formula, symmetry, functional, single-crystal elastic constant C33 [GPa], single-crystal elastic constant C44 [GPa], Poisson's ratio from the Hill-averaged bulk and shear moduli, polycrystalline P-wave velocity [km/s], polycrystalline shear wave velocity [km/s], ΘD (elastic) [K]
GaScBa, #129, GGA-PBEsol, 56.45, 13.12, 0.284, 3.524, 1.936, 208.1